Computed values

formula & symmetry & theory & cell volume per atom [Å³/atom] \\
\hline
W$_{3}$TaTi & Fmm2 & MACE-MPA-0 (machine-learned potential) & 16.5 \\
Sn$_{2}$Mg$_{3}$S$_{3}$Te$_{2}$ & R3m & DFT (PBEsol) & 23.2 \\